First-principles data

1. (001)-oriented CaWO$_4$ surface (No. 88), sites: 1: the study of adsorption in the RPA (on RPBE's orbitals and r²SCAN's structures) adsorption energy of F in the RPA 1.87 eV